DFT results

Compound & Space group & Case & Method & Isotropic ¹⁴N hyperfine coupling a [MHz] & Axial ¹⁴N hyperfine coupling b (A∥ = a + 2b) [MHz] & Quadrupole coupling eQVzz/h of ¹⁴N [MHz] & Field-gradient asymmetry η & Net spin on the atom (in its Voronoi cell) [electrons] & Net s spin on the atom (in its PAW sphere) [electrons] \\
\hline
wurtzite AlN & P63mc & Ag on Al's site, charge +1, spin 3/2, about C3v symmetry, nucleus: N with 3 Al at 1.89 Å and 1 Ag at 2.13 Å, 2.13 Å from the atom with the most spin & HSE06 & 5.96 & 6.77 & 3.89 & 0.00 & 0.459 & 0.012 \\